Simulation summary

r2SCAN+rVV10 run on LaMn3Ge2 [P63/mmc, no. 194] finished: mean density of states in a window of roughly ±0.4 eV centred on EF = 0.832 states/eV per atom, degree of spin polarisation around EF = -45.83 %, largest on-site spin moment = 3.758 Bohr magnetons
PBEsol run on Mg2Cu3Ge [P63/mmc, no. 194] finished: mean density of states in a window of roughly ±0.4 eV centred on EF = 0.214 states/eV per atom
PBEsol run on PuCoAl [P-62m, no. 189], indium substituting for aluminum, 11.1% In (remark: doubtful) finished: mean density of states in a window of roughly ±0.4 eV centred on EF = 2.141 states/eV per atom, degree of spin polarisation around EF = 66.43 %, net μ_spin per cell = 40.06 Bohr magnetons, largest on-site spin moment = 4.540 Bohr magnetons
PBEsol run on La2AsSe [R-3m, no. 166] finished: mean density of states in a window of roughly ±0.4 eV centred on EF = 0.410 states/eV per atom
HSE06 run on Ba6Pt2Au [P-31m], Sr substituting for Ba, 1 in 18 finished: mean density of states in a window of roughly ±0.4 eV centred on EF = 0.585 states/eV per atom
LDA run on Rh2SnPb3 [Fmm2, no. 42] finished: mean density of states in a window of roughly ±0.4 eV centred on EF = 0.540 states/eV per atom
PBEsol run on Fe12CoGe3 [Pm-3m, no. 221], neutral cobalt-on-germanium antisite defect, 32-atom cell finished: mean density of states in a window of roughly ±0.4 eV centred on EF = 0.965 states/eV per atom, degree of spin polarisation around EF = -20.15 %, net μ_spin per cell = 54.24 Bohr magnetons, largest on-site spin moment = 2.462 Bohr magnetons
PBEsol run on Hf2AgZn2 [P4/mbm, no. 127], neutral hafnium monovacancy, 30-atom cell finished: mean density of states in a window of roughly ±0.4 eV centred on EF = 0.702 states/eV per atom
PBEsol run on CoGaSn [F-43m, no. 216], zinc substituting for gallium, 1 in 8 finished: mean density of states in a window of roughly ±0.4 eV centred on EF = 0.701 states/eV per atom
r2SCAN run on YHf2N3 [Immm, no. 71], neutral nitrogen monovacancy (site 1 of 2), 30-atom cell finished: mean density of states in a window of roughly ±0.4 eV centred on EF = 0.256 states/eV per atom
r2SCAN+SOC run on NbPt12Zn3 [P4/mmm, no. 123], neutral zinc monovacancy (site 2 of 2), 32-atom cell finished: mean density of states in a window of roughly ±0.4 eV centred on EF = 0.695 states/eV per atom
HISS run on Zr6AlAs2 [P-62m, no. 189] finished: mean density of states in a window of roughly ±0.4 eV centred on EF = 0.268 states/eV per atom
HSE06 run on GaAlNP [P-4m2], O substituting for N, 1 in 8 finished: mean density of states in a window of roughly ±0.4 eV centred on EF = 0.052 states/eV per atom
HSE06 run on NaCd7O8 [Fmmm, no. 69], close pair finished: mean density of states in a window of roughly ±0.4 eV centred on EF = 0.494 states/eV per atom
WC run on Ba3RuCu2O9 [P-3m1], neutral O vacancy (next to 1 Cu and 1 Ru), 30-atom cell finished: mean density of states in a window of roughly ±0.4 eV centred on EF = 0.462 states/eV per atom, degree of spin polarisation around EF = 37.62 %, net μ_spin per cell = 3.613 Bohr magnetons, largest on-site spin moment = 1.177 Bohr magnetons
BLYP run on RuRh7 [Fm-3m, no. 225] finished: mean density of states in a window of roughly ±0.4 eV centred on EF = 1.342 states/eV per atom
HSE06 run on Co2ZrSi2 [I4/mmm], In substituting for Co, 1 in 10 finished: mean density of states in a window of roughly ±0.4 eV centred on EF = 0.350 states/eV per atom
rev-vdW-DF2 run on MgCuIn4 [I4/mcm, no. 140] finished: mean density of states in a window of roughly ±0.4 eV centred on EF = 0.309 states/eV per atom
r2SCAN+SOC run on SnGe5 [P21/m, no. 11], silicon substituting for tin, 1 in 8 finished: mean density of states in a window of roughly ±0.4 eV centred on EF = 0.038 states/eV per atom
PBEsol run on AuCu4Sn3 [Pmm2, no. 25], neutral tin-on-gold antisite defect, 32-atom cell finished: mean density of states in a window of roughly ±0.4 eV centred on EF = 0.348 states/eV per atom
PBEsol run on MnAu2Al [P63/mmc, no. 194], neutral oxygen interstitial, 32-atom cell finished: mean density of states in a window of roughly ±0.4 eV centred on EF = 0.344 states/eV per atom, degree of spin polarisation around EF = -7.05 %, largest on-site spin moment = 4.058 Bohr magnetons
BEEF-vdW run on Nb3VTe8, Sb substituting for Te (next to 2 Nb and 1 V) in a sheet, 4.17% Sb (remark: not the ground state; doubtful: the cells may differ in a second way, such as a distortion that only some of them made, so their differences needn't come from the stated change) finished: mean density of states in a window of roughly ±0.4 eV centred on EF = 0.557 states/eV per atom, degree of spin polarisation around EF = 13.54 %, net μ_spin per cell = 6.485 Bohr magnetons, largest on-site spin moment = 1.828 Bohr magnetons
optB86b-vdW run on LaZnAl [P4/nmm, no. 129], indium substituting for aluminum, 1 in 8 finished: mean density of states in a window of roughly ±0.4 eV centred on EF = 0.827 states/eV per atom
rVV10 run on Ge2BiGaTe5 [R3m], neutral Ge vacancy (site 2 of 2), 36-atom cell finished: mean density of states in a window of roughly ±0.4 eV centred on EF = 0.473 states/eV per atom